## Cs2V5O13 (I4mm, #107), neutral Va_O (site 1 of 4), supercell size: 40 atoms
PBEsol results
remark: doubtful: the moment doesn't fit the electron count, so bands are partly filled on this k-mesh
total spin magnetic moment of the cell: 3.525 μB
largest local magnetic moment (spin contribution): 1.507 μB

## Mg3PdAl (Pmmn, #59)
PBEsol results
mean atomic volume: 19.1 Å3/atom

## HfNiP (010) (Pnma, #62), 5.5 Å thick
rev-vdW-DF2 results
density of electronic states g(E) within roughly 0.2 eV on either side of the Fermi level: 0.813 states/eV per atom

## Co2Al2Si (P-3m1, #164), Pb_Al, sublattice concentration 1/12
mBEEF results
remark: doubtful: it includes the strain energy of another functional's geometry
ΔE_sub: 2.04 eV